amorphous LaAlO3, reaction Al-O + CH3OH → Al-OCH3 + H-O of one molecule with one Al-O bond, at one 1.72 Å bond picked for a low transition state, with the attacked Al bonded to 4 O, and the leaving O to 1 Al and 2 La at angles of 103° and 143° to the bond | transition-state theory on r2SCAN+rVV10 (remark: not checked against measurements; a learned potential made the glass; other bonds change too; the search is unsure in glasses with a metal; rough, as the saddle's unstable mode wasn't resolved; the attacked bond doesn't fully break; a higher saddle may lie on the way; no tunnelling or back reaction) | log₁₀ k_eff (effective rate per bond in s⁻¹, equilibrium with 1 bar gas, 400 °C): -2.1 | log₁₀ k_eff (effective rate per bond in s⁻¹, equilibrium with 1 bar gas, 900 °C): 0.3
amorphous GeSe, reaction Ge-Ge + H2 → Ge-H + H-Ge of one molecule with one Ge-Ge bond, at one 2.55 Å bond picked as typical, with the attacked Ge bonded to 2 Se and 2 Ge, and the leaving Ge to 3 Se and 1 Ge at angles of 105°, 115° and 132° to the bond | transition-state theory on r2SCAN+rVV10 (remark: not checked against measurements; a learned potential made the glass; other bonds change too; may be several orders of magnitude too high; includes a lasting rearrangement of the glass; a higher saddle may lie on the way; no tunnelling or back reaction) | log₁₀ k_eff (effective rate per bond in s⁻¹, equilibrium with 1 bar gas, 25 °C): -20.5
amorphous phase of La₂Hf₂O₇, reaction La-O + NH3 → La-NH2 + H-O of one molecule with one La-O bond, one representative site: d(La–O) = 2.55 Å, attacked La neighbors 8 O, leaving O neighbors 1 Hf + 3 La, ∠La–O–X = 101°, 111°, 115° from this bond | transition-state theory on r2SCAN+rVV10 (remark: not checked against measurements; a learned potential made the glass; other bonds change too; may be several orders of magnitude too high; the search is unsure in glasses with a metal; the attacked bond doesn't fully break; includes a lasting rearrangement of the glass; a higher saddle may lie on the way; no tunnelling or back reaction) | log₁₀ k_eff (effective rate per bond in s⁻¹, equilibrium with 1 bar gas, 25 °C): -23.5
amorphous phase of ZnSnO₃, reaction Zn-O + NH3 → Zn-NH2 + H-O of one molecule with one Zn-O bond, one typical site, d(Zn–O) = 2.1 Å, ∠Zn–O–X = 89°, 107° and 148° to this bond, attacked Zn coordination 6 O, leaving O coordination 3 Zn + 1 Sn | transition-state theory on r2SCAN+rVV10 (remark: not checked against measurements; a learned potential made the glass; other bonds change too; the search is unsure in glasses with a metal; the energy may include a settling of the glass; no tunnelling or back reaction) | log₁₀ k_eff (effective rate per bond in s⁻¹, equilibrium with 1 bar gas, 400 °C): -8.3 | log₁₀ k_eff (effective rate per bond in s⁻¹, equilibrium with 1 bar gas, 900 °C): -3.0
amorphous phase of CaMgSi₂O₆, reaction Ca-O + NH3 → Ca-NH2 + H-O of one molecule with one Ca-O bond, one representative site: d(Ca–O) = 2.41 Å, attacked Ca neighbors 7 O, leaving O neighbors 1 Si + 3 Ca, ∠Ca–O–X = 98°, 101°, 161° from this bond | transition-state theory on r2SCAN+rVV10 (remark: not checked against measurements; a learned potential made the glass; other bonds change too; the search is unsure in glasses with a metal; the attacked bond doesn't fully break; includes a lasting rearrangement of the glass; no tunnelling or back reaction) | log₁₀ k_eff (effective rate per bond in s⁻¹, equilibrium with 1 bar gas, 400 °C): -5.9 | log₁₀ k_eff (effective rate per bond in s⁻¹, equilibrium with 1 bar gas, 900 °C): -1.2
hydrogenated amorphous silicon, with 10% H (modelled as H12Si108), reaction Si-H + HCl → Si-Cl + H2 of one molecule with one Si-H bond, at one 1.5 Å bond picked as typical, with the attacked Si bonded to H at 1.50, Si at 2.38, Si at 2.39 and Si at 2.41 Å, and the leaving H to 1 Si | transition-state theory on r2SCAN+rVV10 (remark: not checked against measurements; a learned potential made the glass; some cells of the glass have a lower form; may be several orders of magnitude too high; no tunnelling or back reaction) | log₁₀ k_eff (effective rate per bond in s⁻¹, equilibrium with 1 bar gas, 25 °C): -15.7